When CaPtIn6 [P4/mmm] is calculated with r2SCAN meta-GGA (remark: doubtful: the k-mesh, or the interpolation on it, may be too coarse), the cell parameter a is 4.579 Å and the c is 9.691 Å.
When MoNiSrBaO6 [F-43m, no. 216] is calculated with DFT (PBEsol), the cell parameter a is 7.900 Å.
When Ge substituting for Sn (4-fold site) in BaIr2Sn2 [Cmme] (1 in 12) is calculated with r2SCAN meta-GGA, the cell parameter a is 6.473 Å, the b-axis lattice constant is 6.480 Å, the c is 10.97 Å, the average distance from the dopant site to its 4 nearest neighbors is 2.552 Å and the lattice volume change on a per-atom basis is -1.081 %.
We ran r2SCAN meta-GGA on Ni2Cu7 [P-31m] and found that its cell parameter a is 4.341 Å, its c is 6.151 Å, its calculated density is 9.301 g/cm^3, its mean distance to the closest neighbouring atom is 2.499 Å and its shortest interatomic distance d_min is 2.498 Å.